When LiSiY in P-6m2, hexagonal is calculated with DFT-r2SCAN, the heat of formation is -0.52 eV atom⁻¹.

We ran DFT-HSE06 on BNaO2 in I-42d, tetragonal and found that its heat of formation is -2.25 eV atom⁻¹. As measured, BNaO2 (R-3c) has a formation enthalpy of -975.7 kJ/mol, or -2.528 eV/atom (298 K).

We ran DFT-r2SCAN on H5LaNaRh in P4/nmm, tetragonal and found that its heat of formation is -0.51 eV atom⁻¹.

We ran r²SCAN+D4 on ordered SiI0.5Br0.5 in P3m1, trigonal and found that its heat of formation is -0.32 eV atom⁻¹.

When NaAgIn4Sn in P4/mmm is calculated with DFT-PBEsol, the heat of formation is -0.07 eV atom⁻¹.

We ran DFT-r2SCAN on AlAu2Lu in Fm-3m, cubic and found that its heat of formation is -0.72 eV atom⁻¹.

When Li2BiCo3O8 in R-3m is calculated with r²SCAN+U, the heat of formation is -1.43 eV atom⁻¹.

When AgBe4Pd in F-43m, cubic is calculated with DFT-PBEsol, the heat of formation is -0.24 eV atom⁻¹.

We ran r²SCAN+rVV10 on Br6InSc in R3, rhombohedral and found that its heat of formation is -1.47 eV atom⁻¹.

We ran r²SCAN+rVV10 on ordered K0.5Na0.5SbS2 in P2/c, monoclinic and found that its heat of formation is -0.83 eV atom⁻¹.

We ran DFT-HSE06 on GeO6SbY in Cm, monoclinic and found that its heat of formation is -2.16 eV atom⁻¹.

When CHfInTi in P63mc, hexagonal is calculated with r²SCAN+rVV10, the heat of formation is -0.81 eV atom⁻¹.

When NaNiO4Sm in I4mm, tetragonal is calculated with DFT-r2SCAN, the heat of formation is -2.09 eV atom⁻¹.

We ran r²SCAN+rVV10 on I4NaO12Y in Cc, monoclinic and found that its heat of formation is -1.10 eV atom⁻¹.

When AlHf3N in Cmcm, orthorhombic is calculated with r²SCAN+rVV10, the heat of formation is -1.08 eV atom⁻¹.

We ran r²SCAN+rVV10 on Ca2InSbTe4 in Cmmm, orthorhombic and found that its heat of formation is -1.05 eV atom⁻¹.

We ran DFT-r2SCAN on HoNiSb in F-43m and found that its heat of formation is -1.02 eV atom⁻¹.

When Ac2SnCl2 in P-3m1 is calculated with r²SCAN+rVV10, the heat of formation is -1.98 eV atom⁻¹.

We ran DFT-HSE06 on Ba2InTaO6 in Fm-3m and found that its heat of formation is -2.77 eV atom⁻¹.

When SrLaTe2 in P4/nmm is calculated with DFT-PBE, the heat of formation is -1.65 eV atom⁻¹.

We ran DFT-r2SCAN on EuPt3B in P4mm and found that its heat of formation is -0.83 eV atom⁻¹.

When Ag2HgPd in P4/mmm, tetragonal is calculated with DFT-PBEsol, the heat of formation is -0.13 eV atom⁻¹.

When BaLiSb in Pnma, orthorhombic is calculated with HSE06+D3, the heat of formation is -1.17 eV atom⁻¹.

When GaNTi2 MAX phase is calculated with DFT-PBEsol, the heat of formation is -1.34 eV atom⁻¹.

We ran DFT-r2SCAN on Na4CaIn2 in C2/m and found that its heat of formation is -0.17 eV atom⁻¹.

We ran r²SCAN+rVV10 on Be in R-3m, rhombohedral and found that its heat of formation is 0.04 eV atom⁻¹.

When CsGaO2 in P-62c, hexagonal is calculated with DFT-r2SCAN, the heat of formation is -1.99 eV atom⁻¹.

When F20K5V3 in C2/m, monoclinic is calculated with r²SCAN+rVV10, the heat of formation is -3.07 eV atom⁻¹.

When LiSiZn in F-43m, cubic is calculated with DFT-PBEsol, the heat of formation is -0.03 eV atom⁻¹.

We ran DFT-r2SCAN on B6Ir2Ru4Ta3 in P1, triclinic and found that its heat of formation is -0.54 eV atom⁻¹.

We ran rev-vdW-DF2 on ClF6I2Ta in C2/c, monoclinic and found that its heat of formation is -2.16 eV atom⁻¹.

When InF3 in Pm-3m is calculated with DFT-r2SCAN, the heat of formation is -2.79 eV atom⁻¹. As measured, InF3 (R-3c) has a formation enthalpy of -1189 kJ/mol.